Computed values

| Crystal | Symmetry | Case | Theory | Remark | Result |
|---|---|---|---|---|---|
| AlN (aluminum nitride) | - | calcium substitutional on aluminum complexed with a zirconium substitutional on aluminum, most stable geometry for each charge state | HSE | not checked against measurements | (0/-1) charge transition level above the VBM at -1.5% hydrostatic volume change 5.099 eV; (0/-1) charge transition level above the VBM at +1.5% hydrostatic volume change 5.041 eV; defect level E(0/-1) − Ev, (001) biaxial strain of -2% 5.408 eV; defect level E(0/-1) − Ev, (001) biaxial strain of +2% 4.748 eV; ε(0/-1) − E_VBM for the lowest-energy orientation under [100] uniaxial stress at -1% strain 5.122 eV; ε(0/-1) − E_VBM for the lowest-energy orientation under [100] uniaxial stress at +1% strain 4.991 eV |
| ZnO (zinc(II) oxide) | - | copper substitutional on zinc complexed with a sulfur substitutional on oxygen, charge +2, spin 1/2, about C1 symmetry, nucleus: Cu with 2 O at 1.82 Å, 1 S at 2.18 Å and 2 Zn at 2.59 to 2.72 Å, part of the defect and with the most spin | DD-PBE0 on HSE06 geometries | transition-metal guests' couplings missed their lab check; the orbital term is left out, and may be large | anisotropic part (A∥ − A_iso)/2 of the ⁶³Cu hyperfine interaction -206 MHz |
| reaction IrCl(CO)3* → Ir(CO)3* + Cl* on Si-terminated IrSi(011) (axes b < a < c) precovered with 3.8 N(CH3)2 per nm² | - | cell cross-section 1.57 nm^2 | harmonic transition-state theory on rev-vdW-DF2 | this method missed its lab check on clean surfaces' barriers; any barrier to entering the layer is left out; may be too fast, as any rise to the separated fragments isn't counted | log10 of the reactive uptake coefficient at 300 °C, excluding site blocking by the layer 0.0 |
| magnesium aluminum oxide spinel | - | niobium substitutional on magnesium, under the most favourable growth conditions for the dopant, Δμ_Nb = -0.27 eV and Δμ_Mg = -2.07 eV relative to the elemental phases | r2SCAN with HSE06 band edges | an unsure finite-size correction; not checked against measurements | energy of formation for net charge +3 with the electron chemical potential at the VBM -8.71 eV |
| CH₃O coadsorbed with acac on Ru(101̄5) (acac preadsorbed at 1.8 nm⁻²) | - | 1.69 nm² cell, acac: acetylacetonate | r2SCAN+rVV10//rev-vdW-DF2 | the same calculation in rev-vdW-DF2 missed its lab check on clean surfaces | formation energy referenced to gas-phase CH₄, H₂O and H₂ -0.34 eV |
| cubic diamond (carbon) | - | aluminum at a substitutional site complexed with the vacancy, charge -2, spin 1/2, about C2h symmetry, nucleus: C with 4 C at 1.54 to 1.55 Å, 2.47 Å from the atom with the most spin, mean of 4 alike | HSE | - | carbon-13 contact hyperfine coupling 8.05 MHz; b(¹³C) (where A∥ = a + 2b) 1.54 MHz; Voronoi spin population of the atom 0.011 electrons; atomic s spin population ρs (PAW sphere) 0.001 electrons; PAW-sphere p spin population of the atom 0.007 electrons |
| Ti-doped Ru(0001)/bilayer graphene coincidence interface | - | one solute atom in 0.82 nm², cells matched 13:16 at the surfaces, in-plane twist 13.9°, graphene strains -1% and -1% | rev-vdW-DF2 | the same calculation in r2SCAN missed its lab check; an idealized interface, with no sites tried inside the graphene | W_sep(with solute) − W_sep(clean) per solute atom (Rice-Wang, solute on the graphene fracture surface) 5.62 eV |
| diamond(001)-2×1, otherwise covered with H | - | reaction Cl* → Cl(g) (desorption of a radical) at a surface C atom, neighbouring C site occupied by H, cell area 1.01 nm² | rev-vdW-DF2//r2SCAN+rVV10 | not checked against measurements | energy of desorption 4.05 eV |
| ZrO₂(1̄11) (monoclinic, hydroxylated, bridging OH at 4.5 nm⁻²) | - | surface Zr atom (bonded to 6 O, and to Cl of the adsorbate; 1.6 Å below the adsorbate-free surface's top heavy atom; one of 2 alike) beside intact adsorbed Cl2, surface coverage 0.75 nm⁻² | HSE06 ΔSCF on r2SCAN+rVV10 geometries | its lab check passed, but had no case like this; its calibration, in a metal, may not carry over; at best metastable, as a reacted form is lower; a bond of the surface opens; less sure for a transition metal in a compound | Zr 3d5/2 core-level binding energy (CLBE, from the surface's pre-adsorption vacuum level, aligned to one measured peak) 185.88 eV |
| In-Ga-Zn oxide (amorphous, 5:1:3 metal atomic ratio) | - | O atom (bonded to 1 In, 1 Ga and 2 Zn at 1.85 to 2.17 Å) (the lower in coupling of 2 such), melt-quench model no. 5, without defects | HSE06 on r2SCAN geometries | such values missed their lab check; a learned potential made the glass | C_Q (e²qQ/h) of ¹⁷O -2.83 MHz |
| an O vacancy near the interface of amorphous La2O3 on amorphous SiO2 | - | 0.5 Å into the amorphous La2O3 from interface 1, at a site bonded to 2 La + 1 Si | HSE | one site in one model; shallow levels aren't counted; a nearby site is lower; a lower state of another sort isn't counted; a lower structure may be missing | stable charge state at the VBM of amorphous La₂O₃ 2 e; equilibrium defect charge in the n-type limit, EF = EC of amorphous La₂O₃ 0.00 e |
| O interstitial near the amorphous HfO₂/amorphous InGa₃Zn₂O₈ interface | - | a-HfO₂, 0.7 Å from interface 1, 1 O (q = +2) or 2 Hf + 2 Zn (q = -2) neighbors, EF at a-InGa₃Zn₂O₈ VBM, chemical potential from the O₂ molecule | HSE | one site in one model; not converged with the cell's size; not checked against measurements | ΔEf, charge state +2 -2.02 eV |
| CuAl₂ (copper dialuminide) | I4/mcm | random distribution of W on the Al sublattice, 6.2 defects per 100 lattice sites, i.e. 9% of the Al sublattice | GGA-PBEsol | - | typical spacing from one tungsten atom to the closest other tungsten atom 3.88 angstrom; typical shortest W–Cu distance for each W atom 2.65 angstrom; typical shortest W–Al distance for each W atom 2.58 angstrom; typical spacing from one copper atom to the closest other copper atom 2.37 angstrom; typical shortest Cu–Al distance for each Cu atom 2.49 angstrom; typical spacing from one aluminum atom to the closest other aluminum atom 2.70 angstrom |
| gaseous ZnCl(NiPr2) | - | name: chloro(diisopropylamido)zinc | binary-encounter-Bethe (BEB) theory on Hartree-Fock orbitals with an ωB97M-V threshold | this method missed its lab check | maximum total electron ionization cross section σ_max 23.2 Å² |
| uncovered (111) face of aluminum | - | band of the antisymmetric Si-C stretch of CH3 bonded to Si (mixed with the rock of CH3 bonded to Si; 2 modes per cell) at the reacting site after the step SiMe3(NMe2) → SiMe3* + NMe2*, supercell cross-section 1.1 nm² | rev-vdW-DF2 | such values missed their lab check in r2SCAN+rVV10; the product may have lower forms | ω_harm (intensity-weighted mean) 661 1/cm |
| m-HfO₂ (space group P21/c) with substitutional Y at 6.25% of cation sites and H at 3.12% of anion sites | - | σ = 0, single SQS configuration, Hf₃₀Y₂O₆₂H₂ | r2SCAN+rVV10 | - | average Born effective charge of Y 3.83 e; average Born effective charge of Hf 5.10 e; average Born effective charge of O -2.56 e; average Born effective charge of H -0.89 e |
| hafnon (hafnium orthosilicate) | - | nitrogen substitutional on oxygen complexed with a titanium substitutional on hafnium, charge 0, spin 1/2, about Cs symmetry, nucleus: O with 1 Si at 1.62 Å, 1 Hf at 2.09 Å and 1 Ti at 2.26 Å, 2.75 Å from the atom with the most spin, mean of 2 alike | r2SCAN on HSE06 geometries | - | CQ(¹⁷O) 2.94 MHz; Voronoi spin population of the atom 0.014 electrons |
| In-Zn-O in the amorphous phase (In:Zn at. ratio 1:3) | - | O atom (bonded to 1 In and 3 Zn; 2.59 Å from the defect) at two interstitial H from a split H2 (charge 0; as one H on metal and a hydroxyl; the metals nearest to either H are Zn at 1.6 Å, Zn at 1.7 Å, Zn at 2.5 Å, Zn at 2.5 Å and In at 2.7 Å) | LAK on r2SCAN geometries | such values missed their lab check; a learned potential made the glass; includes a lasting rearrangement of the glass | C_Q (e²qQ/h) of ¹⁷O 2.22 MHz |
| bare GaN(101̄0) | - | reaction NH3(g) → NH2* + H* (dissociative adsorption; NH2 goes to the Sc atom and H to the N atom) at two bonded surface atoms (bare Sc and bare N), periodic surface cell, 1.32 nm² | r2SCAN+rVV10 | this method missed its lab check on barriers | activation energy from the adsorbed state 0.75 eV; apparent activation energy (TS relative to the separated reactants) -0.83 eV; reverse activation energy 1.00 eV |
| amorphous In-Ga oxide (In:Ga = 1:2) | - | Ga atom (neighbours O at 1.86, 1.93, 2.05 and 2.11 Å; H at 1.56 Å; nearest metal Ga at 3.02 Å; 1.56 Å from the defect) at an O vacancy holding one H (charge -1; as H on metal; the missing O was bonded to 1 In and 2 Ga; nearest metals Ga at 1.6 Å, In at 1.7 Å, Ga at 2.1 Å, Ga at 3.2 Å and Ga at 3.8 Å) | LAK on r2SCAN geometries | such values missed their lab check; a learned potential made the glass; metals trap two of the electrons, and in HSE06 such forms are almost never as stable as charge +1 | ⁷¹Ga quadrupole coupling constant (C_Q) -33.3 MHz; quadrupolar asymmetry parameter ηQ 0.14 |
| TiAl3 | I4/mmm | Bi on Al's site, the lowest of the inequivalent sites | RPBE on r2SCAN geometries | not checked against measurements | defect formation energy of dissolved Bi, chemical potentials fixed by bulk Bi and bulk Al 1.38 eV |
| α-quartz silicon dioxide | P3₂21 | fluorine substitutional on oxygen complexed with a vacant oxygen site, M_tot = 1 μ_B at q = +2, M_tot = 0 μ_B at q = +1, metastable state at q = +2 | DD-r2SCAN | one charge is never the lowest (negative U); the pair isn't bound at some charges; such values missed their lab check | vertical optical emission energy, conduction band to defect, charge +2 before capture 5.51 eV; E_abs for hole photoemission to the valence band from q = +2 (vertical) 5.07 eV |
| clean β-Ga₂O₃(010) slab | - | ordered monolayer of the amine C12H27N (R-NH2 → RNH2*, R = dodecyl) | optB88-vdW on rev-vdW-DF2 geometries | this kind of calculation missed its lab check; at one density or more, includes a rearrangement of the surface | coverage Γ of lowest E per molecule (tested at 1.46, 2.91 and 4.37) 1.46 molecules/nm² |
| Ga-Zn-O in the amorphous phase (Ga:Zn at. ratio 1:5) | - | Ga atom (bonded to 4 O; 3.20 Å from the defect) at interstitial H (charge +1; as a hydroxyl; nearest metals Ga at 2.4 Å, Zn at 2.4 Å, Zn at 2.5 Å, Ga at 2.6 Å and Zn at 2.7 Å) | r²SCAN | not checked against measurements; a learned potential made the glass; without the cell's charged background, about 0.2 eV higher per unit of positive charge; with the core hole its sign may differ | initial-state Ga 1s core-level binding energy shift relative to the Ga average in the defect-free film 0.05 eV; Ga 1s binding energy shift without final-state effects, relative to the same atom in the absence of the defect 0.01 eV |
| zinc-blende ZnS(110), with one H2S for each top Zn, a third of them split into SH and H | - | etch step *Zn + *SH + HF(g) + HF(g) → *Zn-F + HF(g) + H2S(g) (HF turning SH into H2S, with a second HF as the proton's relay), 1.22 nm² cell | ωB97M-V//r2SCAN+rVV10 | not checked against measurements; a lower path may exist; the products lie above the transition state; the reference surface relaxed to a lower form; the saddle covers only part of the step | activation energy from the adsorbed state 0.93 eV; energy of the transition state relative to the isolated reactants -0.02 eV |
| a bilayer of SnSSe (S-Sn-Se from the bottom) on HfSe2 in AbC BcA stacking | - | sites lettered from the bottom, anions in capitals, strained to a common lattice | rev-vdW-DF2 | not checked against measurements | Δφ (electrostatic potential in vacuum, above minus below) 182.9 mV; interlayer C-mode frequency (rigid-layer approximation) 12.2 1/cm; LB mode frequency (rigid-layer approximation) 28.5 1/cm |
| p(2×2) buckled-dimer reconstruction of clean Si(100) | - | band of the skeletal bend at N bonded to two C, Hf and Si (mixed with the skeletal bend at Si bonded to N and three Si; Hf-N stretch of N bonded to two C, Hf and Si; one mode per cell) at the reacting site after the step HfCp(NMe2)3 → Hf(C5H5)(NMe2)2* + NMe2*, supercell cross-section 1.2 nm² | GGA-PBEsol | not checked against measurements; the product may have lower forms | absolute IR intensity A per cell (E-field perpendicular to the surface) 0.2 km/mol |
| interstitial O near the interface of orthorhombic Hf0.5Zr0.5O2(100) on amorphous SiO2 | - | 0.8 Å into the amorphous SiO2 from interface 2, bonded to 1 O + 1 Si at charge +2, bonded to 1 Hf + 2 Si at charge -2, Fermi level at the VBM of orthorhombic Hf0.5Zr0.5O2, against O2 molecules | r²SCAN | one site in one model; not converged with the cell's size; not checked against measurements | ΔEf, charge state -2 4.37 eV |
| In-Ga-O in the amorphous phase (In:Ga at. ratio 1:5) | - | O atom (bonded to 1 In and 2 Ga; 3.89 Å from the defect) at an O vacancy (charge 0; the missing O was bonded to 1 In and 2 Ga; nearest metals Ga at 1.5 Å, In at 1.8 Å, Ga at 2.3 Å, Ga at 3.2 Å and Ga at 3.4 Å) | r²SCAN | such values missed their lab check; a learned potential made the glass; the sign means little, as η is near 1 | C_Q (e²qQ/h) of ¹⁷O -5.00 MHz; quadrupolar asymmetry parameter ηQ 0.94 |
| the reaction Zr(CH2)* → Zr* + CH2* on Al-terminated D023-ZrAl3(110) | - | - | harmonic transition-state theory on rev-vdW-DF2 | this method missed its lab check on barriers | 200 °C forward rate constant, log10(k/s⁻¹) 3.3; 300 °C forward rate constant, log10(k/s⁻¹) 5.0; 400 °C forward rate constant, log10(k/s⁻¹) 6.1; log10 of the site-normalized backward rate constant in s⁻¹ at unit coverages, 300 °C 5.4 |
| gaseous Hf(N(CH3)2)2(CH3)Cp | - | - | ωB97X-D3(BJ) | - | permanent electric dipole moment (μ) 1.21 D |
| intermediate in the gas-phase protonolysis reaction SiCl(NH₂)₃ + NH₃ → Si(NH₂)₄ + HCl | - | singlet state, with the old H-N and the new Si-N as its only reacting bonds | ωB97M-V//ωB97X-D3(BJ) | not checked against measurements | enthalpy change from the free reactants at 298 K 6.5 kJ/mol |